Calculated properties

We ran LDA on In₂SeS (P4/mmm, No. 123) (remark: doubtful: it includes the strain energy of another functional's geometry) and found that its enthalpy of mixing ΔH_mix from the Fm-3m end members InSe and InS is 10.13 meV atom⁻¹.